First-principles data

ordered W₀.₅Mo₀.₅N (#194); GGA-PBEsol; enthalpy of formation -0.49 eV atom⁻¹